Calculated properties

DFT-PBEsol run on ordered Ta₀.₅Nb₀.₅Mo [P4/mmm] finished: formation enthalpy = -0.2 eV per atom